First-principles data

formula  symmetry  theory  remark  highest-frequency Γ mode without LO–TO splitting [cm^-1]
PdV  P4/mmm  PBEsol  without LO-TO splitting  239